- cubic yttrium sesquioxide, (N_O–N_O) defect complex: PBE0 trap level E_t − E_v (3+/2+) 2.02 eV, trap level E_t − E_v (2+/+) 3.43 eV, trap level E_t − E_v (+/2-) 3.63 eV